At the DFT (PBEsol) level, the (11-20) surface plane of AuSnAs (space group P3m1) (5.9 Å film) shows a work function φ of 4.76 eV.